crystal; space group; system; method; remark; resonance frequency for phonon scattering [THz]
diamond cubic Si; -; substitutional Zn atom (Zn(Si)), charge state -2; r2SCAN + T-matrix; not checked against measurements; 3.0
beta-N₄Si₃; -; H dopant on a N site (H(N)), N 2c site on the threefold axis, +2 charge state; r2SCAN + T-matrix; "not checked against measurements; the defect's scattering is probably a little low; a weak resonance can come from the cell's size; this method makes the pure crystal's conductivity far too high; rough, as a distortion around the defect is nearly unstable"; 4.5
3C-CSi; F-43m; Fe dopant on a Si site (Fe(Si)), charge state +1, 1 unpaired electron; HSE06 (partly with r2SCAN force constants) + T-matrix; "not checked against measurements; the defect's scattering is probably a little low; a weak resonance can come from the cell's size; leaves out scattering by the defect's spin or reorientation; from a small supercell, whose images affect the defect strongly"; 6.2
wurtzite OZn; P6₃mc; H interstitial (Hᵢ), charge state +1; HSE06 (partly with r2SCAN force constants) + T-matrix; "not checked against measurements; the defect's scattering is probably a little low; a weak resonance can come from the cell's size; rough, as an atom is too loosely held to be harmonic"; 1.7
cubic BP; -; W dopant on a B site (W(B)), net charge: +1, number of unpaired electrons: 2; HSE06 (partly with r2SCAN force constants) + T-matrix; "not checked against measurements; leaves out scattering by the defect's spin or reorientation; from a small supercell, whose images affect the defect strongly"; 2.6
zinc blende BN; -; H interstitial (Hᵢ), charge state +1; PBEsol (partly with r2SCAN force constants) + T-matrix; "not checked against measurements; the defect's scattering is probably a little low; a weak resonance can come from the cell's size; from a small supercell, whose images affect the defect strongly; rough, as an atom is too loosely held to be harmonic"; 6.7
zinc blende GaP; -; Zn interstitial (Znᵢ), charge state +2; PBEsol (partly with r2SCAN force constants) + T-matrix; "not checked against measurements; the defect's scattering is probably a little low; a weak resonance can come from the cell's size"; 2.1
ZB AsIn; -; P dopant on an In site (P(In)), charge state +2; PBEsol (partly with r2SCAN force constants) + T-matrix; "not checked against measurements; the defect's scattering is probably a little low; a weak resonance can come from the cell's size; the host's gap nearly or wholly closes in this functional"; 2.3
wurtzite AlN; -; H dopant on a N site (H(N)), charge state +2; HSE06 (partly with r2SCAN force constants) + T-matrix; "not checked against measurements; the defect's scattering is probably a little low; a weak resonance can come from the cell's size"; 4.2
zinc-blende GaAs; F-43m; Al on Ga's site, neutral; HSE06 (partly with r2SCAN force constants) + T-matrix; not checked against measurements; 3.6
MgO; Fm-3m; La on Mg's site, charge +1; HSE06 (partly with r2SCAN force constants) + T-matrix; "not checked against measurements; the defect's scattering is probably a little low; a weak resonance can come from the cell's size"; 3.7
diamond-cubic Ge; -; substitutional Pt atom (Pt(Ge)), neutral charge state; HSE06 (partly with r2SCAN force constants) + T-matrix; "not checked against measurements; rough, as its electronic state depends on the k-points; rough, as an atom is too loosely held to be harmonic; the force constants are rough"; 0.33
ZnInGaO4; R3m; P on O's site, ordered model, (3 Ga + 1 Zn)-coordinated O site, charge +1, P relaxed off the site; HSE06 (partly with r2SCAN force constants) + T-matrix; "not checked against measurements; the defect's scattering is probably a little low; a weak resonance can come from the cell's size; the real, disordered material conducts heat much less well"; 2.1
alpha-Al2O3; R-3c; Sb on Al's site, charge -2, Sb relaxed off the site; PBEsol (partly with r2SCAN force constants) + T-matrix; "not checked against measurements; the defect's scattering is probably a little low; a weak resonance can come from the cell's size; the change in the bonds probably reaches beyond the atoms calculated"; 3.7
C; Fd-3m; La on C's site, charge -1; r2SCAN + T-matrix; not checked against measurements; 4.3
zinc blende AlP; F-43m; Cu dopant on an Al site (Cu(Al)), charge state -2; PBEsol (partly with r2SCAN force constants) + T-matrix; "not checked against measurements; the defect's scattering is probably a little low; a weak resonance can come from the cell's size"; 2.6
zinc blende InP; -; H interstitial (Hᵢ), charge state +1; PBEsol (partly with r2SCAN force constants) + T-matrix; "not checked against measurements; the defect's scattering is probably a little low; a weak resonance can come from the cell's size; rough, as an atom is too loosely held to be harmonic"; 1.1
bixbyite In2O3; Ia-3; Sr on In's site, S6-symmetric In site, charge -1; PBEsol (partly with r2SCAN force constants) + T-matrix; "not checked against measurements; the defect's scattering is probably a little low; a weak resonance can come from the cell's size"; 1.9
wurtzite BeO; -; B dopant on a Be site (B(Be)), net charge -1, off-centre B in the optimised geometry; PBEsol (partly with r2SCAN force constants) + T-matrix; "not checked against measurements; the defect's scattering is probably a little low; a weak resonance can come from the cell's size"; 5.1
zinc blende GeSi; -; Nb dopant on a Si site (Nb(Si)), ordered model, q = -1, spin moment 2 μ_B; PBEsol (partly with r2SCAN force constants) + T-matrix; "not checked against measurements; leaves out scattering by the defect's spin or reorientation; from a small supercell, whose images affect the defect strongly; the real, disordered material conducts heat much less well"; 1.7
cubic AsB; -; Mg dopant on a B site (Mg(B)), charge state -1; HSE06 (partly with r2SCAN force constants) + T-matrix; not checked against measurements; 3.2